Calculated properties

r²SCAN+rVV10 predicts that the reaction Si2H6(g) → SiH3* + SiH3* (dissociative adsorption; SiH3 goes to the Ge atom and SiH3 to the Ga atom) at the two atoms of one dimer (bare Ge and bare Ga) on otherwise H-saturated Ge(001)(2×1) (slab model with a 2.56 nm² lateral cell) has a Si-Ge distance at the transition state (a bond that the reaction forms) of 2.56 Å, a Si-Ga distance at the transition state (a bond that the reaction forms) of 2.99 Å, a Si-Si distance at the transition state (a bond that the reaction breaks) of 2.49 Å and a lower bound on the transition state's imaginary frequency of 200 cm-1.